DFT results

step IrF* + H* ⟶ HF* + Ir* on the Ir(211) slab
functional: r2SCAN+rVV10//rev-vdW-DF2
remark: this method puts whole depositions too far uphill
energy of reaction with all species adsorbed separately: 1.39 eV

gaseous Li(allyl)⁻, doublet, anion of: (allyl)lithium
functional: ωB97X-D3(BJ)
remark: more diffuse functions might bind the anion more
charge on the Li atom from Hirshfeld population analysis (HPA): -0.35 e
Hirshfeld charge of the allyl group: -0.64 e
integrated spin density on the Li atom (Hirshfeld partitioning): 0.91
Hirshfeld spin population on the allyl ligand: 0.08

the reaction Zr(cyclo[CCHCHCHCH])(N(CH3)2)3* → Zr(N(CH3)2)3* + cyclo[CCHCHCHCH]* on Si-terminated ZrSi2(021) (axes c < a < b)
functional: harmonic transition-state theory on rev-vdW-DF2
remark: this method missed its lab check on barriers
log10 of the forward rate coefficient in s⁻¹ at 200 °C: 1.9
log10 of the forward rate coefficient in s⁻¹ at 300 °C: 4.0
log10 of the forward rate coefficient in s⁻¹ at 400 °C: 5.5
log10 of the reverse reaction rate per site in s⁻¹ at unit coverages and 300 °C: 2.3

hexagonal silicon nitride [#176], β-Si3N4-type structure, in shear on (01-10) along [0001], other stresses relaxed
functional: r²SCAN
energy increase ΔE relative to the unsheared crystal at 1.4% shear strain: 0.7 meV atom⁻¹
energy increase ΔE relative to the unsheared crystal at 3.5% shear strain: 4.4 meV atom⁻¹
energy increase ΔE relative to the unsheared crystal at 7% shear strain: 17.4 meV atom⁻¹
energy increase ΔE relative to the unsheared crystal at 10.5% shear strain: 38.8 meV atom⁻¹
energy increase ΔE relative to the unsheared crystal at 14% shear strain: 68.2 meV atom⁻¹
energy increase ΔE relative to the unsheared crystal at 17.5% shear strain: 105.3 meV atom⁻¹

a-Al$_{2}$O$_{3}$ with 7.2 F/nm², reaction Al(NMe2)2* + F* + HNMe2(g) → Al(NMe2)3* + HF(g) at a top Al atom (originally bonded to 2 O and 2 F), 1.11 nm² cell
functional: rev-vdW-DF2//r2SCAN+rVV10
remark: not checked against measurements; a state may be metastable; one patch of a glass that a learned potential made; the surface is metastable, as it has a lower form
ligand-uptake reaction energy: 1.09 eV

atomic F adsorbate on the Al$_{3}$Sc (111) facet terminated by both Al and Sc, 1.1 F atoms/nm², most stable site
functional: RPBE on rescaled rev-vdW-DF2 geometries
remark: the same calculation in rev-vdW-DF2 missed its lab check on pure metals
adsorption energy (F taken from gaseous HF minus ½ H2, negative if exothermic): -1.49 eV

a-InGaZnO (In:Ga:Zn = 3:1:2), O atom (bonded to 2 In and 1 Ga; 3.05 Å from the defect) at an O vacancy holding two H (charge 0; as two H on metals; the missing O was bonded to 2 In and 1 Ga; nearest metals Ga at 1.8 Å, In at 2.1 Å, In at 2.4 Å, Ga at 3.4 Å and Zn at 3.5 Å)
functional: HSE06 on r2SCAN geometries
remark: such values missed their lab check; a learned potential made the glass
oxygen-17 quadrupolar coupling C_Q: 5.38 MHz

an extra Rh atom in amorphous HfSiO4, charge +1, Fermi level at mid-gap, mean over cells' lowest sites
functional: PBEsol on r2SCAN geometries
remark: not checked against measurements; a learned potential made the glass
dissolution energy relative to bulk Rh: 3.33 eV
solution energy relative to an isolated Rh atom: -3.35 eV

Σ65 (970)[001] symmetric tilt grain boundary in bcc Mo
functional: r²SCAN
distance from the centre of the largest interstitial void to the nearest atomic nucleus: 2.03 angstrom

dimerized Si(100) (2×1) with a monolayer of H, one on each dimer atom, C atom (in C2H5; bonded to 2 H and C, and to Si of the surface) of reacted C2H4 (turned into C2H5 (with H from the slab, on Si)), coverage 0.85 per nm²
functional: PBEsol ΔSCF on r2SCAN+rVV10 geometries
remark: other products may be lower
BE(C 1s) relative to E$_{vac}$ of the surface prior to adsorption (single-line experimental calibration): 288.83 eV

the reaction CH3CCH* → CH2CCH* + H* on Rh(211)
functional: RPBE//rev-vdW-DF2
activation energy from the adsorbed reactant: 0.67 eV
transition-state energy relative to the gas-phase reactant: -1.26 eV

the gas-phase dissociative electron attachment e⁻ + BBr2(SH) → BBr2⁻ + SH
functional: CCSD(T)//ωB97X-D3(BJ)
remark: not checked against measurements
thermodynamic energy threshold E$_{thr}$ at 0 K: 2.71 eV